Simulation summary

Calculations on Sb_Nb in trigonal LiNbO3 (Δμi = 0 for all elements, relative to the elemental phases) with rev-vdW-DF2 with HSE06 band edges (remark: not checked against measurements) yield an energy of defect formation with the Fermi level at the gap centre of 5.00 eV and an energetically most favorable charge state, Fermi level halfway between VBM and CBM of 0.00 e.
With r2SCAN, we obtain for zinc at the coincidence interface of copper (111) with silicon-terminated 3C-SiC(111) (most stable site, solute coverage 1 atom per 0.72 nm², 13:9 coincidence cell, 13.9° rotation, SiC strained -1.4% and -1.4%) (remark: an idealized interface, with no sites tried inside the SiC) a shortest Zn-Cu distance from the solute of 2.52 Å, a Bader charge of the Zn solute of 0.24 e and a Voronoi cell volume of the Zn solute of 11.8 Å³.
Calculations on the reaction C2H2(g) → C2H2* (addition to dangling bonds; one C atom bonds to each site) at the two atoms of one dimer (bare Si and bare Si) on otherwise H-covered 3C-SiC(001)-2×1 (1.52 nm² cell) with RPBE//r2SCAN+rVV10 (remark: not checked against measurements) yield a reaction energy relative to the separated reactants of -2.79 eV.
Calculations on La_Si in β-Si3N4 (relaxed off-site La, interstitial–vacancy-like configuration, defect charge -1) with PBEsol (remark: its small supercell probably lowers the symmetry) yield an on-site spring constant k_min of lanthanum in the most compliant direction of 8.9 eV/Å², an intermediate principal on-site spring constant k_mid of lanthanum of 14.3 eV/Å² and an on-site force constant of La along the stiffest direction of 26.0 eV/Å².
Calculations on the gas-phase ion-pair formation e⁻ + Zn(acac) → Zn⁺ + acac⁻ + e⁻ (acac: acetylacetonato) with B2GP-PLYP-D3(BJ)//ωB97X-D3(BJ) (remark: not checked against measurements) yield an Eth (thermochemical, 0 K) of 8.29 eV.
With rev-vdW-DF2, we obtain for the reaction ScHCp2* → ScCp2* + H* on Al/Sc-terminated Al3Sc(111) (remark: this method missed its lab check) an activation energy (Ea) relative to the adsorbed reactant state of 0.17 eV.
With r2SCAN+rVV10//rev-vdW-DF2, we obtain for the elementary step CHCHCHCHCH* + O* → CHCHCCHCH* + OH* on Mo(110) (remark: not checked against measurements) a reaction energy with each species adsorbed separately of 0.64 eV.
With r2SCAN, we obtain for wurtzite GaN with 8.33% Sc on the cation sublattice (film orientation (0001), biaxial strain -2%, one Ga44Sc4N48 SQS, switching path: uniform, via layered hexagonal) a half the switched polarization along c of 138.2 μC cm⁻².
Calculations on substitutional gold on an titanium site in a-TiN (average over sites) with r2SCAN (remark: not checked against measurements; a learned potential made the glass; other atoms move most in some hops; some hops don't start from their lowest state; sites were chosen for an easy hop of the host's atom) yield a barrier to jump into a neighbouring Ti vacancy of 0.19 eV.
Calculations on the reaction acac* + O* → CH3C(O)CHC(CH2)O* + OH* on Ni(111) (acac: acetylacetonate) with r2SCAN+rVV10//rev-vdW-DF2 (remark: the same calculation in rev-vdW-DF2 missed its lab check; no saddle was found on the path) yield a maximum energy along the proposed reaction path, relative to the separately adsorbed reactants of 0.99 eV.
With rev-vdW-DF2, we obtain for the reaction Co(EtCp)* + O* → Co(cyclo[C(CHCH3)CHCHCHCH])* + OH* on Co(0001) (remark: this method missed its lab check) an activation energy Ea (reference: reactants adsorbed separately) of 1.06 eV.
With a collision-limit estimate on ωB97M(2)//PBE0-D3(BJ), we obtain for the gas-phase reaction [AlMe2(NMe2)]2 → 2 AlMe2(NMe2) (remark: not checked against measurements) an upper limit of log10 k∞ (k∞ in s⁻¹) at 200 °C of -4.2, an upper limit of log10 k∞ (k∞ in s⁻¹) at 300 °C of 0.0 and an upper limit of log10 k∞ (k∞ in s⁻¹) at 400 °C of 2.9.
With r2SCAN, we obtain for a Zn atom (neighbours O at 1.93, 1.95 and 2.03 Å; H at 1.85 Å; nearest metal In at 2.96 Å; 1.85 Å from the defect) at an O vacancy holding one H (charge +1; as H on metal; the missing O was bonded to 1 In and 2 Zn; nearest metals In at 1.9 Å, Zn at 2.2 Å, Zn at 2.3 Å, Zn at 3.3 Å and In at 4.1 Å) in InGaZnO4 in a low-density amorphous state at 5.24 g/cm³ (remark: such values missed their lab check; a learned potential made the glass; includes a lasting rearrangement of the glass) a zinc-67 quadrupolar coupling C_Q of 30.8 MHz and a quadrupolar asymmetry of 0.48.
Calculations on transfer of the cyclic CCHCHCHCH ligand from adsorbed Rh(cyclo[CCHCHCHCH])(C2H4)2 to the Rh(111) surface, giving Rh(C2H4)2* and cyclo[CCHCHCHCH]* with rev-vdW-DF2 (remark: the saddle has no imaginary mode on a rigid slab) yield a rhodium-carbon distance in the activated complex (bond being broken) of 2.85 Å, a q_ads(TS), net Bader charge of -0.08 e and a change in forward activation energy on including zero-point energy of 0.01 eV.
With r2SCAN+rVV10//rev-vdW-DF2, we obtain for N(CH3)2 adsorbed on Al/Ir-terminated IrAl(110) (1.02 nm² surface supercell) (remark: not checked against measurements; the surface itself rearranges; a forced packing, past saturation) an average formation energy per adsorbate at a coverage of 6.8 nm⁻², relative to gas-phase CH4, NH3 and H2 of 2.67 eV and an average formation energy per adsorbate at a coverage of 7.8 nm⁻², relative to gas-phase CH4, NH3 and H2 of 3.30 eV.
With ωB97M-V//ωB97X-D3(BJ), we obtain for the gas-phase dissociation Sb(vinyl)2⁺ → Sb(vinyl) + C2H3⁺ (remark: not checked against measurements) a ΔE_diss(0 K) of 4.00 eV.